Simulation summary

compound	symmetry	case	method	remark	result
fluorinated (0001)-oriented alpha-phase Al2O3, fluorine areal density 10.2×10¹⁴ cm⁻²	-	reaction Al* + DME(g) → Al(DME)* (DME = 1,2-dimethoxyethane) at a top Al atom (originally bonded to 3 F and 3 O), rebuilt surface, 1.37 nm² simulation cell	ωB97M-V//r²SCAN+rVV10	not checked against measurements; a state may be metastable; the surface has many rebuilt forms, and lower ones may exist	reaction energy for uptake of the ligand -2.55 eV
NbSi2	P6222	Ti migration by the vacancy mechanism, on Nb's site, paired with a vacancy of Nb	DFT-r2SCAN	this method missed its lab check; an upper bound	Q at fixed vacancy concentration 4.69 eV
amorphous oxide of In and Ga in the atomic ratio 1:5	-	O atom (bonded to 3 Ga; 3.52 Å from the defect) at an O vacancy (charge 0; the missing O was bonded to 1 In and 2 Ga; nearest metals In at 1.8 Å, Ga at 1.8 Å, Ga at 3.0 Å, Ga at 3.1 Å and Ga at 3.5 Å)	DFT-r2SCAN	not checked against measurements; a learned potential made the glass; with the core hole its sign may differ	initial-state oxygen 1s core-electron binding energy minus its mean value in the film without defects 0.45 eV; defect-induced initial-state shift in the O 1s binding energy of the same atom -0.18 eV
C replacing Si at the NiSi2(111)/TiN(111) coincidence interface (Si-terminated NiSi2, N-terminated TiN)	-	solute substitution for Si at a distance of 2.2 Å from the interface plane, one solute per 0.88 nm², 7:12 surface-cell coincidence, 10.9° rotation, strain on TiN -2.8% and -2.8%	DFT-r2SCAN	not checked against measurements; an idealized interface, with no sites tried inside the TiN; the solute relaxes over 1 Å off that site	segregation energy from its most stable form, off the lattice sites beside an empty Si site, in bulk NiSi2 (negative if bound) -1.42 eV
wurtzite gallium nitride	P63mc, no. 186	In–vacancy defect pair (In_Ga–V_Ga), N↑ − N↓ equivalent to 1 μB at q = -2 and 0 μB at q = -3	DFT-r2SCAN	such values missed their lab check	spectral width of the emission at T = 0 K (h⁺ capture, initial q = -3) 0.29 eV
nickel disilicide	Fm-3m, no. 225	dissolved In, element-rich limits at μi = μi(pure element) or where a vacancy formation energy reaches zero, other compounds neglected	DFT-r2SCAN	this method missed its lab check; this route is in doubt	activation energy for Si-vacancy-mediated diffusion at equilibrium under Ni-rich conditions, referenced to the most stable site 1.20 eV; Si-rich equilibrium activation enthalpy of diffusion via V_Si, with its most stable site as the zero of energy 1.36 eV
rutile titanium dioxide	P42/mnm, no. 136	Mn incorporated on the Ti sublattice, charge -1, spin 2, about D2h symmetry, nucleus: O with 2 Ti at 1.86 to 1.87 Å and 1 Mn at 2.09 Å, 2.09 Å from the atom with the most spin, mean of 2 alike	DFT-HSE06	-	principal component of A(¹⁷O) with the smallest absolute value -13.0 MHz; ¹⁷O principal hyperfine coupling constant (middle by magnitude) -13.2 MHz; ¹⁷O HFC principal value Aii (greatest in magnitude) -16.2 MHz; A_iso^core(¹⁷O) 0.38 MHz
bare β-Si3N4(0001)	-	N atom (bonded to 3 Si) of intact adsorbed trisilylamine, coverage 0.67 per nm²	r²SCAN ΔSCF on r²SCAN+rVV10 geometries	its lab check passed, but had no case like this; the surface is metastable, as it has a lower form; at best metastable, as a reacted form is lower	N 1s binding energy (referenced to the vacuum level of the adsorbate-free surface, calibrated to one measured line) 404.45 eV; N 1s relative binding energy (substrate line set to zero) 1.81 eV; initial-state contribution to the substrate-referenced nitrogen 1s binding-energy shift 1.76 eV; final-state relaxation term in BE(N 1s) − BE(substrate N 1s) 0.05 eV